Computed values

Compound	Case	Functional	Remark	ΔBE(Zn 2p) relative to the Zn mean in the defect-free film [eV]
InGaZnO4 in a low-density amorphous state at 5.53 g/cm³	Zn atom (with a share of the trapped electrons; neighbours O at 1.97, 1.98 and 2.10 Å; nearest metal Ga at 2.34 Å; 3.58 Å from the defect) at interstitial H (charge -1; as a hydroxyl; nearest metals In at 2.5 Å, Ga at 2.6 Å, In at 2.8 Å, In at 2.8 Å and Zn at 2.9 Å)	r2SCAN ΔSCF	not checked against measurements; a learned potential made the glass; it may ionize in a larger cell; metals trap two of the electrons, and in HSE06 such forms are almost never as stable as charge +1; without the cell's charged background, about 0.2 eV higher per unit of positive charge	-0.25